{"compound": "CH_Se substitutional complex in monolayer 1T-HfSe2 without substrate", "method": "r2SCAN+rVV10", "remark": "a shallow level, mostly set by the cell's size; depends on the cell's size; such values missed their lab check", "acceptor ionization energy (0/−1) [eV]": 0.18, "(0/−1) thermodynamic transition level below the conduction band edge [eV]": 0.77, "charge-state transition energy E(0/-1) on the absolute vacuum scale [eV]": -5.72}
{"compound": "VN(001)/P4mm-PbZr0.5Ti0.5O3(001)/VN(001) capacitor under short-circuit boundary conditions", "system": "17 cation planes thick, ending in PbO, ordered alloy, rock-salt VN strained to fit the film, abrupt single-domain model", "method": "r2SCAN+rVV10", "remark": "not checked against measurements", "minimum principal strain of the electrode matched to the film (tensile positive) [%]": -2.7, "higher principal epitaxial strain of the electrode on the film (tensile positive) [%]": -2.7}
{"compound": "otherwise clean GaN(10-10), with one Sc atom in the nearest like top site that isn't bonded to the site", "system": "reaction H* + H* → H2(g) (recombinative desorption) at two bonded surface atoms (Ga-H and N-H), 1.32 nm² cell", "method": "r2SCAN+rVV10", "Bader charge of the reacting Ga atom at the transition state [e]": 1.61, "Bader charge of the reacting N atom at the transition state [e]": -1.57}
{"compound": "α-cristobalite SiO2(101) with 4.9 single silanols per nm²", "system": "Fe atom (in C5H5FeO3; bonded to 3 C, and to 2 O of the surface) of the adsorbed product of the step O-Fe(C5H5)* + O3 → O-Fe(C5H5O3)* (earlier: FeCp2 binds at O-H and loses Cp as CpH), coverage 0.61 per nm²", "method": "HSE06 ΔSCF on r2SCAN+rVV10 geometries", "remark": "not checked against measurements; the product may have lower forms; less sure, as electrons probably drifted into a level that the hole pulls down; about the mean of a spin-split line; less sure for a transition metal in a compound", "core-level Fe 2p3/2 binding-energy shift (relative to Fe bonded to 10 C in gaseous FeCp2) [eV]": 0.97}